DFT results

| compound | symmetry | functional | result |
|---|---|---|---|
| ordered BaPt2In0.5Ga1.5 | P-4m2 | DFT (r2SCAN) | shear modulus 16.6 GPa; Young's modulus 46.8 GPa; Poisson ratio 0.41; density 10.5 g/cm³; hydrostatic bulk modulus 90.8 GPa; universal anisotropy index 5.0 |
| HfNi12Ga3 | P4/mmm | DFT (r2SCAN) | mean Bader basin volume (Hf) 11.7 Å³; mean Bader basin volume (Ni) 11.5 Å³; mean Bader basin volume (Ga) 11.0 Å³ |
| Y3Zn2Ge4 | C2/m | DFT (r2SCAN) | formation energy -0.68 eV per atom |
| Ag6Zn5 | C2/m | DFT (r2SCAN) | states at the Fermi level 0.25 per eV per atom |
| MnGeOSe | P4/nmm | r2SCAN+rVV10 | nearest neighbours (Ge–O) 1.69 Å; nearest neighbours (Mn–O) 1.95 Å; nearest neighbours (Mn–Se) 2.66 Å |
| La3N2Cl | P63/mmc | DFT (r2SCAN) | resistivity times mean free path along worst axis 363 ×10⁻¹⁶ Ω m² |
| Sc5CuIn3 | P63/mcm | DFT (r2SCAN) | reflectance (450 nm) 35 %; reflectance (550 nm) 44 %; reflectance (633 nm) 55 %; reflectance (650 nm) 57 % |
| Cs2RhBr2F4 | I4/mmm | r2SCAN+rVV10 shifted to the HSE06 gap | computed onset above band gap 1.66 eV; onset of direct absorption at 10 per μm 3.57 eV; direct absorption at 589 nm 0.50 per μm; efficiency of an ideal solar cell 0.5 μm thick by direct absorption 5.1 % |